Simulation summary

Within LAK, ReSSe (No. 216) is found to have a hole conductivity effective mass (directional harmonic mean) of 0.551 m0.